When a neutral oxygen self-interstitial in tetragonal Na3Ag3O2I2 in P-4m2, no. 115 (30-atom cell) is calculated with DFT-PBEsol, the largest host-atom relaxation distance is 0.495 Å.